First-principles data

crystal, system, functional, remark, "core-level Co 2p3/2 binding energy (from the Fermi level, calibrated to one measured line) [eV]"
bare Co(0001), "surface Co atom (bonded to 9 Co, and to O and C of the adsorbate; 0.1 Å above the adsorbate-free surface's top heavy atom) beside the adsorbed product of the step OMe* → O* + CH3* (earlier: OMe is adsorbed alone), coverage 1.19 per nm²", RPBE ΔSCF on r²SCAN+rVV10 geometries, "its calibration, in a metal, may not carry over; the product may have lower forms; about the mean of a spin-split line", 778.25